DFT results

We ran a collision-limit estimate on ωB97M-V//PBE0-D3(BJ) on the gas-phase reaction InBr3(NH3) → InBr3 + NH3 (remark: not checked against measurements) and found that its log10 of an upper bound on the high-pressure rate constant in s⁻¹ (200 °C) is 4.6, its log10 of an upper bound on the high-pressure rate constant in s⁻¹ (300 °C) is 6.8 and its log10 of an upper bound on the high-pressure rate constant in s⁻¹ (400 °C) is 8.3.

We ran a collision-limit estimate on ωB97M-V//PBE0-D3(BJ) on the gas-phase reaction Fe(dmbd)(CO)3 → Fe(dmbd)(CO)2 + CO (dmbd: 2,3-dimethylbutadiene) (remark: not checked against measurements; unsure, as CCSD(T) disagrees; a ground state's spin is unsure) and found that its log10 of an upper bound on the high-pressure rate constant in s⁻¹ (200 °C) is 2.0, its log10 of an upper bound on the high-pressure rate constant in s⁻¹ (300 °C) is 5.1 and its log10 of an upper bound on the high-pressure rate constant in s⁻¹ (400 °C) is 7.2.

We ran a collision-limit estimate on ωB97M(2)//PBE0-D3(BJ) on the gas-phase reaction BiFCl2 → BiCl2 + F (remark: not checked against measurements) and found that its log10 of an upper bound on the high-pressure rate constant in s⁻¹ (200 °C) is -27.6, its log10 of an upper bound on the high-pressure rate constant in s⁻¹ (300 °C) is -19.9 and its log10 of an upper bound on the high-pressure rate constant in s⁻¹ (400 °C) is -14.5.

When the gas-phase reaction NbO(NEtMe)3 → NbO(NEtMe)2 + NEtMe is calculated with a collision-limit estimate on r2SCAN-D4//PBE0-D3(BJ) (remark: not checked against measurements), the log10 of an upper bound on the high-pressure rate constant in s⁻¹ (200 °C) is -15.1, the log10 of an upper bound on the high-pressure rate constant in s⁻¹ (300 °C) is -8.8 and the log10 of an upper bound on the high-pressure rate constant in s⁻¹ (400 °C) is -4.4.

We ran a collision-limit estimate on CCSD(T)//PBE0-D3(BJ) on the gas-phase reaction [Y(SH)3]2 → 2 Y(SH)3 (remark: not checked against measurements) and found that its log10 of an upper bound on the high-pressure rate constant in s⁻¹ (200 °C) is -10.5, its log10 of an upper bound on the high-pressure rate constant in s⁻¹ (300 °C) is -5.2 and its log10 of an upper bound on the high-pressure rate constant in s⁻¹ (400 °C) is -1.4.

We ran a collision-limit estimate on ωB97M-V//PBE0-D3(BJ) on the gas-phase reaction SbBr2 → SbBr + Br (remark: not checked against measurements) and found that its log10 of an upper bound on the high-pressure rate constant in s⁻¹ (200 °C) is -12.4, its log10 of an upper bound on the high-pressure rate constant in s⁻¹ (300 °C) is -7.6 and its log10 of an upper bound on the high-pressure rate constant in s⁻¹ (400 °C) is -4.2.

We ran a collision-limit estimate on CCSD(T)//PBE0-D3(BJ) on the gas-phase reaction SnCl2(NCMe) → SnCl2 + MeCN (NCMe: acetonitrile) (remark: not checked against measurements) and found that its log10 of an upper bound on the high-pressure rate constant in s⁻¹ (200 °C) is 10.7, its log10 of an upper bound on the high-pressure rate constant in s⁻¹ (300 °C) is 11.8 and its log10 of an upper bound on the high-pressure rate constant in s⁻¹ (400 °C) is 12.5.

When the gas-phase reaction BH2(OtBu) → BH2 + OtBu is calculated with a collision-limit estimate on r2SCAN-D4//PBE0-D3(BJ) (remark: not checked against measurements), the log10 of an upper bound on the high-pressure rate constant in s⁻¹ (200 °C) is -42.6, the log10 of an upper bound on the high-pressure rate constant in s⁻¹ (300 °C) is -31.8 and the log10 of an upper bound on the high-pressure rate constant in s⁻¹ (400 °C) is -24.3.

When the gas-phase reaction Si(nPr)(NMe2)3 → Si(NMe2)3 + nPr is calculated with a collision-limit estimate on PBE0-D3(BJ) (remark: not checked against measurements), the log10 of an upper bound on the high-pressure rate constant in s⁻¹ (200 °C) is -17.8, the log10 of an upper bound on the high-pressure rate constant in s⁻¹ (300 °C) is -11.0 and the log10 of an upper bound on the high-pressure rate constant in s⁻¹ (400 °C) is -6.2.

When the gas-phase reaction SiMe3(OSiH3) → SiMe2(OSiH3) + Me is calculated with a collision-limit estimate on ωB97M(2)//PBE0-D3(BJ) (remark: not checked against measurements), the log10 of an upper bound on the high-pressure rate constant in s⁻¹ (200 °C) is -25.2, the log10 of an upper bound on the high-pressure rate constant in s⁻¹ (300 °C) is -17.5 and the log10 of an upper bound on the high-pressure rate constant in s⁻¹ (400 °C) is -12.1.

We ran a collision-limit estimate on r2SCAN-D4//PBE0-D3(BJ) on the gas-phase reaction [Mg(Me-amd)2]2 → 2 Mg(Me-amd)2 (Me-amd: N,N'-dimethylacetamidinato) (remark: not checked against measurements) and found that its log10 of an upper bound on the high-pressure rate constant in s⁻¹ (200 °C) is 6.4, its log10 of an upper bound on the high-pressure rate constant in s⁻¹ (300 °C) is 8.9 and its log10 of an upper bound on the high-pressure rate constant in s⁻¹ (400 °C) is 10.6.

When the gas-phase reaction GeCl3(StBu) → GeCl3 + StBu is calculated with a collision-limit estimate on ωB97M(2)//PBE0-D3(BJ) (remark: not checked against measurements), the log10 of an upper bound on the high-pressure rate constant in s⁻¹ (200 °C) is -14.5, the log10 of an upper bound on the high-pressure rate constant in s⁻¹ (300 °C) is -8.5 and the log10 of an upper bound on the high-pressure rate constant in s⁻¹ (400 °C) is -4.3.

We ran a collision-limit estimate on ωB97M(2)//PBE0-D3(BJ) on the gas-phase reaction Te(NH2)2 → Te(NH2) + NH2 (remark: not checked against measurements) and found that its log10 of an upper bound on the high-pressure rate constant in s⁻¹ (200 °C) is -7.8, its log10 of an upper bound on the high-pressure rate constant in s⁻¹ (300 °C) is -3.3 and its log10 of an upper bound on the high-pressure rate constant in s⁻¹ (400 °C) is -0.1.

When the gas-phase reaction CF3Cl → CF3 + Cl is calculated with a collision-limit estimate on ωB97M(2)//PBE0-D3(BJ) (remark: not checked against measurements), the log10 of an upper bound on the high-pressure rate constant in s⁻¹ (200 °C) is -22.6, the log10 of an upper bound on the high-pressure rate constant in s⁻¹ (300 °C) is -15.7 and the log10 of an upper bound on the high-pressure rate constant in s⁻¹ (400 °C) is -10.8.

We ran a collision-limit estimate on ωB97M-V//PBE0-D3(BJ) on the gas-phase reaction AsCl2(SMe) → AsCl2 + SMe (remark: not checked against measurements) and found that its log10 of an upper bound on the high-pressure rate constant in s⁻¹ (200 °C) is -7.5, its log10 of an upper bound on the high-pressure rate constant in s⁻¹ (300 °C) is -2.9 and its log10 of an upper bound on the high-pressure rate constant in s⁻¹ (400 °C) is 0.3.

When the gas-phase reaction BCl2(NSi2H6) → BCl2 + NSi2H6 (NSi2H6: disilylamido) is calculated with a collision-limit estimate on PBE0-D3(BJ) (remark: not checked against measurements), the log10 of an upper bound on the high-pressure rate constant in s⁻¹ (200 °C) is -40.3, the log10 of an upper bound on the high-pressure rate constant in s⁻¹ (300 °C) is -29.8 and the log10 of an upper bound on the high-pressure rate constant in s⁻¹ (400 °C) is -22.4.

We ran a collision-limit estimate on CCSD(T)//PBE0-D3(BJ) on the gas-phase reaction GeCl2(SMe2) → GeCl2 + Me2S (remark: not checked against measurements) and found that its log10 of an upper bound on the high-pressure rate constant in s⁻¹ (200 °C) is 9.6, its log10 of an upper bound on the high-pressure rate constant in s⁻¹ (300 °C) is 11.1 and its log10 of an upper bound on the high-pressure rate constant in s⁻¹ (400 °C) is 12.0.

We ran a collision-limit estimate on CCSD(T)//PBE0-D3(BJ) on the gas-phase reaction Se(NHMe)2 → Se(NHMe) + NHMe (remark: not checked against measurements) and found that its log10 of an upper bound on the high-pressure rate constant in s⁻¹ (200 °C) is -3.8, its log10 of an upper bound on the high-pressure rate constant in s⁻¹ (300 °C) is 0.3 and its log10 of an upper bound on the high-pressure rate constant in s⁻¹ (400 °C) is 3.1.

When the gas-phase reaction AlCl(NH2)2 → AlCl(NH2) + NH2 is calculated with a collision-limit estimate on PBE0-D3(BJ) (remark: not checked against measurements), the log10 of an upper bound on the high-pressure rate constant in s⁻¹ (200 °C) is -28.7, the log10 of an upper bound on the high-pressure rate constant in s⁻¹ (300 °C) is -20.5 and the log10 of an upper bound on the high-pressure rate constant in s⁻¹ (400 °C) is -14.8.

When the gas-phase reaction WF5(NEt2) → WF5 + NEt2 is calculated with a collision-limit estimate on PBE0-D3(BJ) (remark: not checked against measurements), the log10 of an upper bound on the high-pressure rate constant in s⁻¹ (200 °C) is -11.6, the log10 of an upper bound on the high-pressure rate constant in s⁻¹ (300 °C) is -6.0 and the log10 of an upper bound on the high-pressure rate constant in s⁻¹ (400 °C) is -2.0.

When the gas-phase reaction CoMe(CO)4 → Co(CO)4 + Me is calculated with a collision-limit estimate on PBE0-D3(BJ) (remark: not checked against measurements), the log10 of an upper bound on the high-pressure rate constant in s⁻¹ (200 °C) is 1.7, the log10 of an upper bound on the high-pressure rate constant in s⁻¹ (300 °C) is 4.7 and the log10 of an upper bound on the high-pressure rate constant in s⁻¹ (400 °C) is 6.8.

We ran a collision-limit estimate on ωB97M(2)//PBE0-D3(BJ) on the gas-phase reaction SeHCl → SeCl + H (remark: not checked against measurements) and found that its log10 of an upper bound on the high-pressure rate constant in s⁻¹ (200 °C) is -17.4, its log10 of an upper bound on the high-pressure rate constant in s⁻¹ (300 °C) is -11.6 and its log10 of an upper bound on the high-pressure rate constant in s⁻¹ (400 °C) is -7.5.

We ran a collision-limit estimate on r2SCAN-D4//PBE0-D3(BJ) on the gas-phase reaction Ti(OH)(OMe)3 → Ti(OMe)3 + OH (remark: not checked against measurements) and found that its log10 of an upper bound on the high-pressure rate constant in s⁻¹ (200 °C) is -30.5, its log10 of an upper bound on the high-pressure rate constant in s⁻¹ (300 °C) is -21.9 and its log10 of an upper bound on the high-pressure rate constant in s⁻¹ (400 °C) is -15.8.

When the gas-phase reaction Ir(hfac)(C2H4)2 → Ir(C2H4)2 + hfac (hfac: hexafluoroacetylacetonato) is calculated with a collision-limit estimate on r2SCAN-D4//PBE0-D3(BJ) (remark: not checked against measurements), the log10 of an upper bound on the high-pressure rate constant in s⁻¹ (200 °C) is -22.1, the log10 of an upper bound on the high-pressure rate constant in s⁻¹ (300 °C) is -14.4 and the log10 of an upper bound on the high-pressure rate constant in s⁻¹ (400 °C) is -9.0.

We ran a collision-limit estimate on ωB97M-V//PBE0-D3(BJ) on the gas-phase reaction [Sn(OtBu)2]2 → 2 Sn(OtBu)2 (remark: not checked against measurements) and found that its log10 of an upper bound on the high-pressure rate constant in s⁻¹ (200 °C) is 1.4, its log10 of an upper bound on the high-pressure rate constant in s⁻¹ (300 °C) is 4.8 and its log10 of an upper bound on the high-pressure rate constant in s⁻¹ (400 °C) is 7.2.

When the gas-phase reaction RhCp(CO)(thf) → RhCp(thf) + CO (thf: tetrahydrofuran) is calculated with a collision-limit estimate on r2SCAN-D4//PBE0-D3(BJ) (remark: not checked against measurements), the log10 of an upper bound on the high-pressure rate constant in s⁻¹ (200 °C) is -8.0, the log10 of an upper bound on the high-pressure rate constant in s⁻¹ (300 °C) is -3.3 and the log10 of an upper bound on the high-pressure rate constant in s⁻¹ (400 °C) is -0.1.

When the gas-phase reaction SeEt2 → SeEt + Et is calculated with a collision-limit estimate on PBE0-D3(BJ) (remark: not checked against measurements), the log10 of an upper bound on the high-pressure rate constant in s⁻¹ (200 °C) is -8.6, the log10 of an upper bound on the high-pressure rate constant in s⁻¹ (300 °C) is -3.6 and the log10 of an upper bound on the high-pressure rate constant in s⁻¹ (400 °C) is -0.1.

We ran a collision-limit estimate on PBE0-D3(BJ) on the gas-phase reaction InH2(SiMe3) → InH2 + SiMe3 (remark: not checked against measurements) and found that its log10 of an upper bound on the high-pressure rate constant in s⁻¹ (200 °C) is -10.5, its log10 of an upper bound on the high-pressure rate constant in s⁻¹ (300 °C) is -5.7 and its log10 of an upper bound on the high-pressure rate constant in s⁻¹ (400 °C) is -2.3.

We ran a collision-limit estimate on ωB97M-V//PBE0-D3(BJ) on the gas-phase reaction CrO → Cr + O (remark: not checked against measurements; unsure, as CCSD(T) disagrees) and found that its log10 of an upper bound on the high-pressure rate constant in s⁻¹ (200 °C) is -29.9, its log10 of an upper bound on the high-pressure rate constant in s⁻¹ (300 °C) is -22.1 and its log10 of an upper bound on the high-pressure rate constant in s⁻¹ (400 °C) is -16.5.

We ran a collision-limit estimate on ωB97M-V//PBE0-D3(BJ) on the gas-phase reaction Fe(CO)4(N2) → Fe(CO)4 + N2 (remark: not checked against measurements; unsure, as CCSD(T) disagrees; a ground state's spin is unsure; at the collision or kT/h limit) and found that its log10 of an upper bound on the high-pressure rate constant in s⁻¹ (200 °C) is 13.0, its log10 of an upper bound on the high-pressure rate constant in s⁻¹ (300 °C) is 13.1 and its log10 of an upper bound on the high-pressure rate constant in s⁻¹ (400 °C) is 13.1.

We ran a collision-limit estimate on r2SCAN-D4//PBE0-D3(BJ) on the gas-phase reaction BCl3(NMe3) → BCl3 + NMe3 (remark: not checked against measurements) and found that its log10 of an upper bound on the high-pressure rate constant in s⁻¹ (200 °C) is 6.1, its log10 of an upper bound on the high-pressure rate constant in s⁻¹ (300 °C) is 8.3 and its log10 of an upper bound on the high-pressure rate constant in s⁻¹ (400 °C) is 9.9.

When the gas-phase reaction Ca(tfac)2 → Ca(tfac) + tfac (tfac: trifluoroacetylacetonato) is calculated with a collision-limit estimate on CCSD(T)//PBE0-D3(BJ) (remark: not checked against measurements), the log10 of an upper bound on the high-pressure rate constant in s⁻¹ (200 °C) is -38.4, the log10 of an upper bound on the high-pressure rate constant in s⁻¹ (300 °C) is -28.1 and the log10 of an upper bound on the high-pressure rate constant in s⁻¹ (400 °C) is -20.8.